Computed values

Compound & Space group & Functional & Result \\
\hline
MoTa2W5 & Pbam & r²SCAN & partial DOS of Ta 5d states at EF per eV and Ta atom 0.23; partial DOS of W 5d states at EF per eV and W atom 0.29; partial DOS of Mo 4d states at EF per eV and Mo atom 0.34 \\
Co3FeLi4O16P4 & Pm & r2SCAN+U & nearest-neighbour P–O distance 1.52 angstrom; nearest-neighbour Fe–O distance 2.05 angstrom; nearest-neighbour Co–O distance 2.06 angstrom; nearest-neighbour Li–O distance 2.06 angstrom \\